First-principles data

Tl3ZnCl5 [I4/mcm, no. 140] by HSEsol => calculated Eg 4.03 eV
PbMgCdO4 [P4122, no. 91] by r²SCAN => modulus of rigidity (G) 44 GPa, modulus of elasticity 119 GPa
Cu2ZnSiSeS3 [Cm] by HSE06 => calculated Eg 2.26 eV
MgAl2GeN4 [Pmn21, no. 31], (010)-oriented surface by G₀W₀@r2SCAN, with the vacuum from r2SCAN (remark: about 0.4 eV less on a face of like energy) => one-shot GW electron affinity at the most stable facet 1.61 eV, G0W0 ionization potential of the most stable surface 7.09 eV